When Na2CaCdF6 [P21/c, #14] is calculated with DFT (r2SCAN), the field gradient Vzz (Na) is -1.09 ×10²¹ V/m², the field gradient's asymmetry (Na) is 0.25, the quadrupole coupling size (Na) is 2.75 MHz, the highest NQR line (Na) is 1.39 MHz, the field gradient Vzz (Ca) is 1.53 ×10²¹ V/m² and the field gradient's asymmetry (Ca) is 0.17.
When Bi2Cu3O8 [P21/c, #14] is calculated with r²SCAN+U, the field gradient Vzz (Bi) is 21.8 ×10²¹ V/m², the field gradient's asymmetry (Bi) is 0.50, the quadrupole coupling size (Bi) is 222 MHz and the highest NQR line (Bi) is 36.3 MHz.
When Mg6ZnAl [P-6m2, #187] is calculated with DFT (r2SCAN), the field gradient Vzz (Zn) is -0.62 ×10²¹ V/m², the field gradient's asymmetry (Zn) is 0.00, the quadrupole coupling size (Zn) is 1.82 MHz, the highest NQR line (Zn) is 0.545 MHz, the field gradient Vzz (Al) is -0.19 ×10²¹ V/m² and the field gradient's asymmetry (Al) is 0.00.
When AgIr4S8 [C2/m, #12] is calculated with DFT (r2SCAN), the field gradient Vzz (Ag) is -19.2 ×10²¹ V/m² and the field gradient's asymmetry (Ag) is 0.08.